DFT results

With r2SCAN, we obtain for CoCuAuNi₂ (P4mm, No. 99) ((001)-plane biaxial strain: +0.8%) a V/N of 12.2 Å3/atom.
Calculations on Cs₂BaCdAs₂ (Pccm, No. 49) with HSE06 yield a calculated band-gap energy of 1.11 eV.
With MACE-MPA-0 (machine-learned potential), we obtain for MnInAl2 (I4/mmm) (remark: without LO-TO splitting) a highest-frequency Γ mode without LO–TO splitting of 267 cm⁻¹.
With r²SCAN+D3(BJ), we obtain for TiScBr₆ (R3̄, No. 148) a formation energy of -1.81 eV per atom.